Calculated properties

1. rock salt CrN (Fm-3m): HSE highest Γ phonon frequency (with NAC) 701 cm^-1, long-wavelength LO phonon frequency ωLO 701 cm^-1